DFT-PBEsol predicts that SMoO₆ (space group P4/n, No. 85) has a heat of formation of -1.36 eV/atom.

PET-OMAD-S (machine-learned potential) gives GeSi₁₃ (space group R3, No. 146) a heat of formation of 0.00 eV/atom.